Na3Ca3AlP4 in P63mc, (11-20) facet, terminated by Na (out of NaCaP) over CaP (out of NaCaP) and NaCaAlP2, from the bulk band edges
functional: DFT-HSE06
ionization energy: 2.9 eV

Cu2GaAlTe4 in I-4, (110) surface, ending in CuAlTe2 over CuGaTe2, from the bulk band edges
functional: DFT-HSE06
ionization energy: 5.3 eV